DFT results

Calculations on orthorhombic Cs$_{2}$ZrO$_{3}$ in No. 63 with HSE06 hybrid DFT yield a computed min. direct gap of 5.40 eV and a bandgap calculated with spin–orbit coupling (SOC) of 5.39 eV.
Calculations on tetragonal Sc$_{2}$ReSi$_{2}$ in No. 127 with r2SCAN meta-GGA yield a ħω_p of 3.35 eV, a root mean square (RMS) electron velocity on the Fermi surface of 4.33 ×10⁵ m/s, an electrical resistivity times electron MFP of 19.7 ×10⁻¹⁶ Ω m², an ω$_{p}$,min of 3.33 eV, a max. plasma freq. of 3.35 eV and a ρ$_{0λ}$ along the best axis of 19.6 ×10⁻¹⁶ Ω m².